Calculated properties

Crystal & System & Theory & Remark & Backward activation energy E$_a$,b (adsorbed products as reference) [eV] \\
\hline
(101) surface of α-cristobalite SiO$_2$ with a single-silanol density of 4.9 nm⁻² & etch step (*O)3Si(CH3) + Cl(g) → (*O)3Si(CH2•) + HCl(g) (Cl• taking H), 1.63 nm² surface cell & HSE06-D3(BJ)//r2SCAN+rVV10 with a ωB97M-V cluster correction & r2SCAN+rVV10 missed its lab check on barriers; semilocal DFT tends to lower or remove radicals' barriers; the product is barely a minimum & 0.14 \\